DFT (r2SCAN) gives Ir on a lattice site (IrAl) in orthorhombic aluminum [Immm] (1 in 48) an average DOS within approximately ±0.4 eV of the Fermi level of 0.364 states/eV per atom.
DFT (PBEsol) gives Magnéli phase Ti5O9 an average DOS within approximately ±0.4 eV of the Fermi level of 0.528 states/eV per atom, a spin polarisation in the vicinity of the Fermi level of 19.55 % and a largest atomic spin magnetic moment of 0.309 μB.
DFT (r2SCAN) predicts that substitutional Cr on the vanadium site (Cr(V)) in a sheet of VPdTe4 (1 in 6) has an average DOS within approximately ±0.4 eV of the Fermi level of 0.451 states/eV per atom, a spin polarisation in the vicinity of the Fermi level of 23.72 %, a total spin magnetic moment of the cell of 8.704 μB and a largest atomic spin magnetic moment of 3.076 μB.
r²SCAN+rVV10 gives a neutral Y vacancy in Y2IrNi [Fm-3m] (32-atom cell) an average DOS within approximately ±0.4 eV of the Fermi level of 0.495 states/eV per atom.
r²SCAN+rVV10 predicts that substitutional Ge on the Si site (GeSi) in cubic Sc3SiC [Pm-3m] (1 in 8) has an average DOS within approximately ±0.4 eV of the Fermi level of 0.419 states/eV per atom.
vdW-DF gives substitutional B on the C site (BC) in hexagonal W2Cr2CN3 [P-6m2] (1 in 4) an average DOS within approximately ±0.4 eV of the Fermi level of 0.547 states/eV per atom.
r²SCAN+SOC gives substitutional Pb on the S site (PbS) (site 1 of 3) in triclinic Cu2C3S3 [P-1] (1 in 12) an average DOS within approximately ±0.4 eV of the Fermi level of 0.166 states/eV per atom.
DFT (r2SCAN) predicts that substitutional Hg on the Al site (HgAl) (14-fold site) in monoclinic CaCu4Al8 [C2/m] (1 in 16) has an average DOS within approximately ±0.4 eV of the Fermi level of 0.217 states/eV per atom.
HSEsol predicts that a neutral Si-site vacancy (VSi) in orthorhombic Y3Si [Pnma] (32-atom cell) has an average DOS within approximately ±0.4 eV of the Fermi level of 0.866 states/eV per atom.
WC gives La2Rh3AlSi4 [P-4m2] an average DOS within approximately ±0.4 eV of the Fermi level of 0.576 states/eV per atom.
DFT (r2SCAN) predicts that a neutral In-on-Ga antisite (InGa) in triclinic La3In3Ga [P-1] (28-atom cell) has an average DOS within approximately ±0.4 eV of the Fermi level of 0.782 states/eV per atom.
DFT (r2SCAN) gives orthorhombic Cr3Au5 [Cmmm] (remark: not the ground state) an average DOS within approximately ±0.4 eV of the Fermi level of 0.568 states/eV per atom, a spin polarisation in the vicinity of the Fermi level of 43.45 % and a largest atomic spin magnetic moment of 4.005 μB.
DFT (LDA) gives substitutional O on the F site (OF) (site 2 of 2) in tetragonal RbAgF3 [I4/mcm] (16.7% O) an average DOS within approximately ±0.4 eV of the Fermi level of 0.380 states/eV per atom.
hybrid DFT (HSE06) gives a neutral Pt vacancy (site 4 of 4) in Nb2Pt9Au [P4/mmm] (24-atom cell) an average DOS within approximately ±0.4 eV of the Fermi level of 0.322 states/eV per atom.
DFT (LDA) gives Pt6Al5In3Si [R3] an average DOS within approximately ±0.4 eV of the Fermi level of 0.201 states/eV per atom.
rev-vdW-DF2 gives substitutional Ge on the Al site (GeAl) in tetragonal Ir3RhAl4 [I4/mmm] (1 in 16) an average DOS within approximately ±0.4 eV of the Fermi level of 0.414 states/eV per atom.